Computed values

[PW91] orthorhombic NiCu₃Al₄ (space group Pmmm), +3.6% [100] uniaxial strain, lateral dimensions fixed: calculated bandgap energy = 0.0 eV
[r²SCAN] CoNiAu2Sn4 (space group P2/m): mean atomic volume = 19 Å³ per atom